{"formula": "Nb2 Pb1 S6", "sg": "P-31m", "xc": "DFT-LDA", "remark": "doubtful: it includes the strain energy of another functional's geometry", "formation energy [eV per atom]": -0.82}
{"formula": "Co1 Fe1 Ga1", "sg": "I4mm", "xc": "HSE06 hybrid DFT", "remark": "doubtful: it includes the strain energy of another functional's geometry", "formation energy [eV per atom]": -0.13}
{"formula": "Ag4 Al1 Ca5", "sg": "P4/mmm", "xc": "DFT-LDA", "remark": "doubtful: it includes the strain energy of another functional's geometry", "formation energy [eV per atom]": -0.27}
{"formula": "Ca1 Ge2 Pd1 Pt1", "sg": "I-4m2", "xc": "MACE-MPA-0 (machine-learned potential)", "formation energy [eV per atom]": -0.74}
{"formula": "Se2 Sn1", "sg": "P6₃/mmc", "xc": "RPA@r²SCAN", "formation energy [eV per atom]": -0.14, "experiment": "Se2 Sn1 (P-3m1): formation enthalpy = -124.7 kJ/mol (298 K)"}
{"formula": "La1 O1 P1 Pt1", "sg": "P4/nmm", "xc": "MACE-MPA-0 (machine-learned potential)", "remark": "doubtful: it relaxed to a cell whose proportions differ from the given one's by over 8%", "formation energy [eV per atom]": -2.00}
{"formula": "LuCo2As2", "sg": "I4/mmm", "xc": "SevenNet-l3i5 (machine-learned potential)", "formation energy [eV per atom]": -0.69}
{"formula": "ordered PbHgS₀.₅Se₁.₅", "sg": "P3m1", "xc": "r2SCAN meta-GGA", "formation energy [eV per atom]": -0.31}
{"formula": "C₃H₇SbO₂", "sg": "P-1", "xc": "r2SCAN meta-GGA", "remark": "doubtful: it includes the strain energy of another functional's geometry", "formation energy [eV per atom]": -0.29}
{"formula": "Ru1 Se1 Te1 Zr6", "sg": "P-6", "xc": "revTPSS", "remark": "doubtful: it includes the strain energy of another functional's geometry", "formation energy [eV per atom]": -0.72}
{"formula": "O10 P2 Pb2 U1", "sg": "C2/m", "xc": "r2SCAN meta-GGA", "formation energy [eV per atom]": -2.43}
{"formula": "Au1 In2 Ir11 Sc2", "sg": "I4/mmm", "xc": "vdW-DF-cx", "remark": "doubtful: it includes the strain energy of another functional's geometry", "formation energy [eV per atom]": -0.22}
{"formula": "LuHBrI", "sg": "P-3m1", "case": "P-3m1 order with 15% unlike pairs", "xc": "PET-OMat-S (machine-learned potential)", "remark": "doubtful: it includes the strain energy of another functional's geometry", "formation energy [eV per atom]": -1.40}
{"formula": "Ir1 Zn7", "sg": "Fm-3m", "xc": "HSE06 hybrid DFT", "formation energy [eV per atom]": -0.13}
{"formula": "F1 Ni1 O3 Sr2", "sg": "P4/nmm", "xc": "HSE06 hybrid DFT", "formation energy [eV per atom]": -2.47}
{"formula": "AuAg", "sg": "P21/m", "xc": "PET-MAD-S 1.6 (machine-learned potential)", "formation energy [eV per atom]": -0.04, "experiment": "Ag0.5Au0.5 (alloy, Fm-3m): formation enthalpy = -0.95 kcal/mol (solid solution)"}
{"formula": "Fe1 Pd1 Pt2", "sg": "Pmmm", "xc": "PET-OMat-S (machine-learned potential)", "formation energy [eV per atom]": -0.17}
{"formula": "ordered Hf₀.₅Zr₀.₅O₂", "sg": "P2₁/c", "xc": "DFT (PBEsol)", "formation energy [eV per atom]": -3.56}
{"formula": "As1 Cs1 P2 Zn4", "sg": "P4/mmm", "xc": "DFT (PBEsol)", "formation energy [eV per atom]": -0.29}
{"formula": "Ag2 Si1 Te4 Zn1", "sg": "I-42m", "xc": "HSE06 hybrid DFT", "remark": "doubtful: it includes the strain energy of another functional's geometry", "formation energy [eV per atom]": -0.26}
{"formula": "RbTlSc2S4", "sg": "P-6m2", "xc": "DFT-LDA", "formation energy [eV per atom]": -1.69}
{"formula": "Pb2CdSnSe4", "sg": "R3m", "xc": "SCAN", "remark": "doubtful: it includes the strain energy of another functional's geometry", "formation energy [eV per atom]": -0.53}
{"formula": "Al7 As2 P1 Sb4", "sg": "R3m", "xc": "MS1", "remark": "doubtful: it includes the strain energy of another functional's geometry", "formation energy [eV per atom]": -0.36}
{"formula": "Al4 Ni1 Ru2", "sg": "R-3m", "xc": "LAK", "formation energy [eV per atom]": -0.56}